{"compound": "zircon-type hafnium(IV) silicate", "system": "phosphorus–vacancy complex (P(Si)–v(Hf))", "method": "r2SCAN meta-GGA", "remark": "the host may rearrange around P_Si–v_Hf(+1); P_Si–v_Hf can rearrange into a lower defect", "metastable (+1/0) donor level above the valence band [eV]": 0.48}
{"compound": "alpha-quartz SiO2", "space_group": "P3221", "system": "N on O's site next to interstitial H", "method": "HSE06 hybrid DFT", "remark": "N_O–H_i(-2) is lower with its parts further apart", "metastable (-1/-2) double acceptor level above the valence band [eV]": 6.31, "metastable (-1/-2) double acceptor level below the conduction band [eV]": 1.47}
{"compound": "InGaZnO₄ (indium gallium zinc oxide)", "space_group": "P2/m", "system": "lithium–vacancy complex (Li(Zn)–v(Ga)), ordered alloy phase", "method": "HSE06 hybrid DFT", "remark": "Li_Zn–v_Ga(-3) can rearrange into a lower defect; Li_Zn–v_Ga can rearrange into a lower defect", "metastable (-2/-3) triple acceptor level above the valence band [eV]": 1.87, "metastable (-2/-3) triple acceptor level below the conduction band [eV]": 1.11}
{"compound": "zinc-blende gallium monoarsenide", "system": "oxygen substituting for arsenic (O(As))", "method": "HSE06 hybrid DFT", "metastable (+1/0) donor level above the valence band [eV]": 1.04, "metastable (+1/0) donor level below the conduction band [eV]": 0.31}
{"compound": "bromellite (beryllium monoxide)", "system": "fluorine substituting for oxygen (F(O))", "method": "r2SCAN meta-GGA", "remark": "some electrons of F_O(-3) may be the host's own", "metastable (-2/-3) triple acceptor level above the valence band [eV]": 7.77}
{"compound": "wurtzite GaN", "space_group": "P63mc", "system": "Li on Ga's site next to P on N's site", "method": "HSE06 hybrid DFT", "remark": "Li_Ga–P_N(+4) can rearrange into a lower defect; Li_Ga–P_N(+4) has rearranged away from the named sites; Li_Ga–P_N can rearrange into a lower defect", "metastable (+4/+3) transition level above the valence band [eV]": 1.75, "metastable (+4/+3) transition level below the conduction band [eV]": 1.44}
{"compound": "monoclinic hafnium(IV) oxide", "system": "magnesium–titanium complex (Mg(Hf)–Ti(Hf))", "method": "HSE06 hybrid DFT", "metastable (0/-1) acceptor level above the valence band [eV]": 1.75, "metastable (0/-1) acceptor level below the conduction band [eV]": 3.94, "metastable (-1/-2) double acceptor level above the valence band [eV]": 1.01, "metastable (-1/-2) double acceptor level below the conduction band [eV]": 4.68}
{"compound": "cubic yttrium sesquioxide", "system": "germanium–vacancy complex (Ge(Y)–v(Y))", "method": "HSE06 hybrid DFT", "remark": "Ge_Y–v_Y(-4) may not be converged", "metastable (-3/-4) transition level above the valence band [eV]": 4.25, "metastable (-3/-4) transition level below the conduction band [eV]": 1.41}
{"compound": "m-zirconium(IV) oxide", "system": "calcium–hafnium complex (Ca(Zr)–Hf(Zr))", "method": "HSE06 hybrid DFT", "remark": "the host may rearrange around Ca_Zr–Hf_Zr(0)", "metastable (0/-1) acceptor level above the valence band [eV]": 1.65, "metastable (0/-1) acceptor level below the conduction band [eV]": 3.55}
{"compound": "hexagonal lanthanum sesquioxide", "system": "germanium–zirconium complex (Ge(La)–Zr(La))", "method": "HSE06 hybrid DFT", "remark": "Ge_La–Zr_La(0) has rearranged away from the named sites; the host may rearrange around Ge_La–Zr_La(0)", "metastable (+1/0) donor level above the valence band [eV]": 2.59, "metastable (+1/0) donor level below the conduction band [eV]": 2.72, "metastable (0/-1) acceptor level above the valence band [eV]": 4.48, "metastable (0/-1) acceptor level below the conduction band [eV]": 0.83}
{"compound": "beta-Ga2O3", "space_group": "C2/m", "system": "Ge on Ga's site next to N on O's site", "method": "r2SCAN meta-GGA", "remark": "the host may rearrange around Ge_Ga–N_O(+3)", "metastable (+4/+3) transition level above the valence band [eV]": -0.69}
{"compound": "ZB indium monophosphide", "system": "nitrogen–phosphorus complex (N(P)–P(In))", "method": "r2SCAN meta-GGA", "metastable (+2/+1) double donor level above the valence band [eV]": 0.52, "metastable (+1/0) donor level above the valence band [eV]": 0.26}
{"compound": "B1 magnesium monoxide", "system": "nitrogen–hydrogen complex (N(O)–Hᵢ)", "method": "r2SCAN meta-GGA", "remark": "N_O–H_i(+4) may not be converged", "metastable (+4/+3) transition level above the valence band [eV]": -0.85}
{"compound": "sinoite (disilicon dinitride oxide)", "system": "vacancy–hydrogen complex (v(N)–Hᵢ)", "method": "HSE06 hybrid DFT", "remark": "v_N–H_i(0) can rearrange into a lower defect; v_N–H_i can rearrange into a lower defect", "metastable (+1/0) donor level above the valence band [eV]": 1.11, "metastable (+1/0) donor level below the conduction band [eV]": 5.50, "metastable (0/-1) acceptor level above the valence band [eV]": 5.44, "metastable (0/-1) acceptor level below the conduction band [eV]": 1.17}
{"compound": "α-aluminum(III) oxide", "space_group": "R3̄c", "system": "nitrogen–yttrium complex (N(O)–Y(Al))", "method": "HSE06 hybrid DFT", "metastable (+2/+1) double donor level above the valence band [eV]": 1.07, "metastable (+2/+1) double donor level below the conduction band [eV]": 7.03}
{"compound": "bixbyite diindium trioxide", "system": "carbon–hydrogen complex (C(O)–Hᵢ)", "method": "r2SCAN meta-GGA", "remark": "the host may rearrange around C_O–H_i(+3)", "metastable (+4/+3) transition level above the valence band [eV]": 0.61, "metastable (+3/+2) triple donor level above the valence band [eV]": 1.34}
{"compound": "tetragonal rutile tin(IV) oxide", "system": "nitrogen substituting for oxygen (N(O))", "method": "PBE0", "remark": "N_O(+4) may not be converged; the host may rearrange around N_O(+4)", "metastable (+4/+3) transition level above the valence band [eV]": 1.41}
{"compound": "wurtzite AlN", "space_group": "P63mc", "system": "vacancy of N next to interstitial H", "method": "r2SCAN meta-GGA", "remark": "the atom fills the vacancy", "metastable (+2/+1) double donor level above the valence band [eV]": 2.81}
{"compound": "c-elemental silicon", "system": "phosphorus–hydrogen complex (P(Si)–Hᵢ)", "method": "r2SCAN meta-GGA", "metastable (+2/+1) double donor level above the valence band [eV]": 0.16}
{"compound": "zinc-blende cadmium(II) telluride", "system": "chlorine–gallium complex (Cl(Te)–Ga(Cd))", "method": "HSE06 hybrid DFT", "metastable (+2/+1) double donor level above the valence band [eV]": 1.14, "metastable (+2/+1) double donor level below the conduction band [eV]": 0.38, "metastable (+1/0) donor level above the valence band [eV]": 0.83, "metastable (+1/0) donor level below the conduction band [eV]": 0.68}
{"compound": "zinc-blende ZnSe", "system": "lithium–vacancy complex (Li(Zn)–v(Se))", "method": "HSE06 hybrid DFT", "metastable (+1/0) donor level above the valence band [eV]": 2.15, "metastable (+1/0) donor level below the conduction band [eV]": 0.26, "metastable (0/-1) acceptor level above the valence band [eV]": 1.21, "metastable (0/-1) acceptor level below the conduction band [eV]": 1.21}
{"compound": "tetragonal strontium titanium trioxide", "system": "missing titanium atom (v(Ti))", "method": "HSE06 hybrid DFT", "remark": "sensitive to the host's soft mode; the perfect host can distort, which the reference lacks; v_Ti can rearrange into a lower defect", "metastable (-1/-2) double acceptor level above the valence band [eV]": 1.36, "metastable (-1/-2) double acceptor level below the conduction band [eV]": 2.03, "metastable (-2/-3) triple acceptor level above the valence band [eV]": 1.59, "metastable (-2/-3) triple acceptor level below the conduction band [eV]": 1.80, "metastable (-3/-4) transition level above the valence band [eV]": 0.63, "metastable (-3/-4) transition level below the conduction band [eV]": 2.75}
{"compound": "HfZrO4", "space_group": "Pc", "system": "F on O's site next to Sr on Hf's site, an ordered alloy", "method": "HSE06 hybrid DFT", "remark": "the host may rearrange around F_O–Sr_Hf(+1)", "metastable (+1/0) donor level above the valence band [eV]": 1.31, "metastable (+1/0) donor level below the conduction band [eV]": 4.27}
{"compound": "cubic gallium monophosphide", "system": "magnesium–hydrogen complex (Mg(Ga)–Hᵢ)", "method": "HSE06 hybrid DFT", "metastable (-1/-2) double acceptor level above the valence band [eV]": 1.27, "metastable (-1/-2) double acceptor level below the conduction band [eV]": 0.97}